DFT results

According to DFT (PBEsol), the (111) facet of zirconium ruthenium beryllium silicide ZrRuBeSi in F-43m (remark: may be polar) has a surface energy of 1.8 J/m².